rhombohedral KSiB3(0001) surface in No. 166 | r²SCAN | specific surface energy: 0.88 J/m^2
cubic W4Si3(411) surface in No. 220 | r²SCAN | specific surface energy: 2.21 J/m^2
orthorhombic Li7SbTe2(100) surface in No. 44 | r²SCAN | specific surface energy: 0.47 J/m^2
tetragonal CaAg2S2(100) surface in No. 141 | r²SCAN | specific surface energy: 0.40 J/m^2